Simulation summary

Compound  Symmetry  Case  Theory  Remark  Result
ordered Cd₀.₂Hg₀.₄Zn₀.₄S  Imm2, No. 44  -0.75% isotropic strain within the (010) plane  mBJ  -  m_e* 0.23 m₀
Mo₂WTa  P2/m, No. 10  -  EAM (force field)  -  mean atomic volume 16.2 Å³/atom
Fe₄C  Pm-3m, No. 221  -  PW91  doubtful: it includes the strain energy of another functional's geometry  formation energy from the elements 0.21 eV per atom
ordered Sr₀.₅Ca₀.₅SnO₃  Fm-3m, No. 225  -  r2SCAN meta-GGA  doubtful  hole effective mass (harmonic mean over directions) 1.031 m₀
Pb₂Fe₂La  I4/mmm, No. 139  -  GGA-PBEsol  -  density of electronic states g(E) within roughly 0.2 eV on either side of the Fermi level 0.848 states/eV per atom; spin polarization near the Fermi level -37.62 %; largest local magnetic moment (spin contribution) 2.637 μB
YInN2  P4/nmm  -0.8% uniaxial strain along [110]  GGA-PBE  -  mean ε_trans 0.205 %
MgTiO3  R3m  -  r2SCAN meta-GGA  -  hole effective mass (harmonic mean over directions) 1.488 m₀
Na5Cl3I2  C2/m  +1% biaxial strain in the (001) plane  GGA-PBE  -  m_e* 0.35 m₀